First-principles data

compound	case	theory	remark	result
initially bare monoclinic HfO2(-111), then modified (O replaced by 2 Br: 3.1 per nm²)	recoil ejection of Br from the surface, outermost Br atom with 1 Br-Hf bond to the surface, recoil along the outward surface normal, 1.31 nm² cell, 0 K	PBEsol on r2SCAN geometries	not checked against measurements	unrelaxed binding energy of Br (cost of removal as a neutral atom, all atoms fixed) 4.84 eV
surface reaction NH3(ads) + F(ads) → NH2(ads) + HF(ads) on N/Ti-terminated TiN(100)	-	harmonic transition-state theory on optB88-vdW//rev-vdW-DF2	the same calculation in rev-vdW-DF2 missed its lab check on barriers; freeing the products takes more than this barrier; a lower minimum lies just before the saddle; a reactant or product has no intact minimum	log10 of the forward rate coefficient in s⁻¹ per surface site at 200 °C, for unit coverages of the reactants -5.1; log10 of the forward rate coefficient in s⁻¹ per surface site at 300 °C, for unit coverages of the reactants -1.8; log10 of the forward rate coefficient in s⁻¹ per surface site at 400 °C, for unit coverages of the reactants 0.5
amorphous oxide with a metal composition of In:Ga:Zn = 3:1:2	O atom (bonded to 3 In and 1 Zn at 1.98 to 2.17 Å), defect-free, melt-quenched sample 5	LAK on r2SCAN geometries	such values missed their lab check; a learned potential made the glass	¹⁷O quadrupolar coupling constant C_Q 1.09 MHz
bcc tungsten (110) junction with an approximately 10 Å thick melt-quenched W2B film at the interface	lowest-energy of 3 small samples, layers listed bottom to top, close-packed rows parallel	LAK + Landauer transport	the same calculation in r2SCAN missed its lab check on sharp joins of pure metals; a learned potential made the glass; the film has reacted with the leads	ASR (area-specific resistance) 3.32 fΩ m²; average reflection probability R 69.9 %; G/A (Landauer) 0.2108 ×10¹⁵ S/m²